- Ta₅Mo₄Fe (P4/mmm, no. 123): r²SCAN maximum spin moment within an atomic sphere 1.82 Bohr magnetons
- Ge₂WF₈ (P-1, no. 2): r2SCAN+U+rVV10 maximum spin moment within an atomic sphere 0.89 Bohr magnetons
- CsAgMnCl4 (P21/m): r2SCAN+U+rVV10 maximum spin moment within an atomic sphere 4.29 Bohr magnetons
- LiMnAlF₆ (P-31c, no. 163): r2SCAN+U maximum spin moment within an atomic sphere 4.32 Bohr magnetons, avg. spin splitting (VBM − 1 eV to VBM) 0.002 eV, mean spin splitting ⟨ΔEs⟩ of the empty bands (lowest 1 eV) 0.005 eV, min E(other magnetic orders) − min E(altermagnetic orders) 0.2 meV per magnetic atom
- Ba4US6 (R-3c): r2SCAN+rVV10 maximum spin moment within an atomic sphere 1.90 Bohr magnetons, avg. spin splitting (VBM − 1 eV to VBM) 0.000 eV, mean spin splitting ⟨ΔEs⟩ of the empty bands (lowest 1 eV) 0.008 eV, min E(other magnetic orders) − min E(altermagnetic orders) 0.1 meV per magnetic atom
- K₄U₃ZrSe₈ (R-3m, no. 166): r2SCAN+rVV10 maximum spin moment within an atomic sphere 2.61 Bohr magnetons
- Th₄NpS₁₀ (I4/m, no. 87): r²SCAN maximum spin moment within an atomic sphere 2.98 Bohr magnetons
- Fr₂LiMoI₆ (Fm-3m, no. 225): r2SCAN+U+rVV10 maximum spin moment within an atomic sphere 2.55 Bohr magnetons
- Tl₂ReCl₂F₄ (C2/m, no. 12): r2SCAN+rVV10 maximum spin moment within an atomic sphere 1.41 Bohr magnetons
- GdCo₂B₂C (I4/mmm, no. 139): r²SCAN maximum spin moment within an atomic sphere 6.91 Bohr magnetons
- BaCo(PO4)F (P212121): r2SCAN+U maximum spin moment within an atomic sphere 2.58 Bohr magnetons, min E(other magnetic orders) − min E(altermagnetic orders) -3.5 meV per magnetic atom
- WCr₅Ir₆ (P2/m, no. 10): r²SCAN maximum spin moment within an atomic sphere 2.73 Bohr magnetons